Computed values

## Ag2CdGeTe2Se2 (C2), +1.5% (100) biaxial strain
GGA-PBEsol results
remark: doubtful: the gap is so narrow that the bands may be crossed or inverted
calculated bandgap: 0.03 eV